Simulation summary

Cd2SnGeO6 (R3) was studied in MACE-MPA-0 (machine-learned potential), where its ΔH_f equals -1.5 eV atom⁻¹.